Computed values

formula  symmetry  case  theory  remark  result  expt.
triclinic K2PdH4F8  P-1, #2  -  r2SCAN+rVV10  -  ΔEf -2.04 eV/atom  -
hexagonal AcCuPb  P63/mmc, #194  -  r²SCAN  -  mass per unit volume 9.77 g/cm³; cohesive energy (E_coh) 3.91 eV/atom; Fermi-level density of states 0.13 per eV per atom  -
LiYRh4  F-43m  -  r²SCAN  the magnetic order is undecided  maximum local magnetic moment 0.13 μ_B; volume magnetization μ0M 0.06 T; Fermi-level spin polarization magnitude 20 %; energy gain of the FM state over the most stable alternative spin configuration 2 meV per magnetic atom  -
orthorhombic KLaSn2O6  Pmn21, #31  -  r²SCAN  -  m*_DOS,e 0.39 m_0; minimum directional electron effective mass 0.34 m_0; largest principal value of the conduction-band effective mass tensor 0.43 m_0; energy separation to the next conduction band at the CBM 2.68 eV; hole DOS mass 5.49 m_0; hole effective mass in the lightest direction 2.71 m_0  -
orthorhombic Ba2TiS4  Pnma, #62  -  r²SCAN  -  ε∞ 5.28  -
hexagonal Mg3Zn5B  P-62m, #189  wavelength: 633, thickness: 10  PBEsol  -  chroma C* 3; solar absorptance αs (flat surface) 22 %; luminous transmittance in daylight (10 nm film) 24 %; width of the energy window where the principal components of Re ε differ in sign 0.00 eV; reflectance contrast between polarisations at 633 nm 4 points  -
rhombohedral YRh2Si  R-3m, #166  -  r2SCAN+rVV10  -  largest principal plasma frequency 5.31 eV; plasma frequency anisotropy ωp,max/ωp,mid 2.1  -
Mg7HgTa4O18  P3  -  r²SCAN  -  total magnetic moment per atom 0.00 μB per atom  -
orthorhombic RbMoO3(IO3)  Pna21, #33  -  r2SCAN, static, by perturbation theory  -  static powder SHG coefficient 6.30 pm/V; static SHG coefficient d for parallel polarizations in the optimal direction 10.09 pm/V  -
monoclinic Hg2O  P21/m, #11  temperature: 600, doping: 20  r²SCAN  -  conductivity effective mass at an electron concentration of 10²⁰ cm⁻³ and 600 K 0.60 m_0; Nv*K* for electrons (n = 10²⁰ cm⁻³, T = 600 K) 2.8; maximum n-type power factor along the best axis at 600 K (τ = 10 fs) 42.0 μW/(cm K²); conductivity effective mass at a hole concentration of 10²⁰ cm⁻³ and 600 K 0.70 m_0; Nv*K* for holes (p = 10²⁰ cm⁻³, T = 600 K) 2.3; maximum p-type power factor along the best axis at 600 K (τ = 10 fs) 46.3 μW/(cm K²)  -
BaCaNb4O8  P2/c  -  r²SCAN  -  ΔEf -2.87 eV/atom  -
rhombohedral TiS2  R-3m, #166  -  r2SCAN+rVV10  -  mass per unit volume 2.93 g/cm³; energy relative to the most stable decomposition products 27 meV atom⁻¹; cohesive energy (E_coh) 5.18 eV/atom  TiS2 (CdI2 type, P-3m1): cohesive energy = 326.2 kcal/mol; TiS2 (P-3m1): density = 3.22 g/cm³ (293 K)
CaAlTeBr3  P3m1  temperature: 300, carriers: holes, doping: 19  r2SCAN's bands with HSE06's correction to the gap (with spin-orbit coupling)  -  calculated band gap with SOC 3.25 eV  -
Tc4O11F6  P-1  -  r2SCAN+rVV10 with independent particles and HSE06's gap, where absorption reaches 1 per μm  -  optical absorption edge taken at α = 1 μm⁻¹ 2.35 eV  -
scheelite-type LiYMo2O8  I-4, #82  -  r2SCAN+U  -  total magnetic moment per atom 0.00 μB per atom  -
orthorhombic MgTi2CN2  Immm, #71  -  r²SCAN  -  B0 230 GPa  -
triclinic GeSiAs2O7  P1, #1  -  HSE06  -  calculated Eg (direct) 5.86 eV  -
monoclinic LiTaNbS4  P2/m, #10  -  LDA  -  ΔEf -1.22 eV/atom  -
trigonal AgBiTeI2  P3m1, #156  -  vdW-DF3-opt2  -  total magnetic moment per atom 0.00 μB per atom  -
monoclinic Ti2O3F  C2/m, #12  -  r2SCAN+rVV10  -  photon-energy span of the optically clear window above the lowest-lying plasmon mode 1.41 eV; width of the energy window where the principal components of Re ε differ in sign 0.93 eV; chroma C* 35; perceptual lightness L* 58; a* 2; b* component in CIE L*a*b* color space 35  -
trigonal Li3NdBi2  P-3m1, #164  -  r2SCAN+rVV10  -  mass per unit volume 6.88 g/cm³; energy relative to the most stable decomposition products -23 meV atom⁻¹; Fermi-level density of states 0.03 per eV per atom  -
LiNbO3-type LiOsO3  R3c, #161  -  r²SCAN  -  calculated bandgap energy 0.54 eV  -
trigonal Tl2BaTe2  P-3m1, #164  -  HSE06  -  calculated Eg (direct) 2.08 eV  -
trigonal Lu2O2Se  P-3m1, #164  -  HSE06  -  mean atomic volume 16.3 A^3/atom  -
tetragonal RaSrSb  I4/mmm, #139  -  r2SCAN+rVV10  -  mass per unit volume 5.71 g/cm³; energy relative to the most stable decomposition products 4 meV atom⁻¹; cohesive energy (E_coh) 3.18 eV/atom; Fermi-level density of states 0.27 per eV per atom  -
rhombohedral Tl2PbW2O8  R-3m, #166  -  r2SCAN+rVV10  -  total magnetic moment per atom 0.00 μB per atom  -
cubic TlPd3O4  Fm-3m, #225  -  HSE06  -  calculated bandgap energy 2.64 eV  -
orthorhombic TiNF  Pbcm, #57  -  r2SCAN+rVV10  without LO-TO splitting  highest phonon wavenumber at q = 0 (without LO–TO splitting) 860 cm-1  -
tetragonal Sr6Si2NH  I4/m, #87  gap: HSE06, wavelength: 589, thickness: 500  r2SCAN with independent particles and HSE06's gap, where absorption reaches 1 per μm  -  optical absorption edge taken at α = 1 μm⁻¹ 0.98 eV  -
orthorhombic Ca2Ru2Si  Immm, #71  -  r²SCAN  -  mean atomic volume 19.9 A^3/atom  -
TlMoO3(IO3)  Pna21  -  r²SCAN  -  calculated bandgap energy 2.82 eV  -
CsAsH2  Amm2  -  GLLB-SC  -  calculated minimum direct gap minus fundamental gap from GLLB-SC 0.25 eV  -